crystal, case, method, remark, result
amorphous oxide of Ga and Zn in the atomic ratio 2:1, "O atom (neighbours Ga at 1.86 Å (which has 4 O), Ga at 1.87 Å (4 O), Ga at 1.88 Å (4 O)), defect-free, melt-quenched sample 8, broadened by 1 eV, energy scale aligned to the experimental peak of ZnO", r2SCAN with half a core hole, such values missed their lab check; a learned potential made the glass, onset of the O K-edge absorption (where the cross-section reaches 0.25 Mb) 533.59 eV; centroid of the O K-edge absorption (over 528 to 548 eV) 539.45 eV; peak energy of the O K-edge absorption (the only peak) 538.2 eV
"(110) face of tungsten, initially clean, with 14.2 O per nm² added", "one impact of a neutral 15 eV Ar atom, normal incidence (polar angle 0°), impact parameter 0.1 Å to the highest atom (O), 0.11 Å to O 1.2 Å above the top and 1.60 Å to W at the top, slab temperature 0 K, depths below the host's topmost atom, negative above", r2SCAN molecular dynamics, "one trajectory, not a mean", depth of the projectile (at 1.3 fs) -4.53 Å; depth of the projectile (at 8.9 fs) -3.88 Å; depth of the projectile (at 16.6 fs) -3.24 Å; depth of the projectile (at 26.3 fs) -2.57 Å; depth of the projectile (at 28.1 fs) -2.48 Å; depth of the projectile (at 67.9 fs) -2.17 Å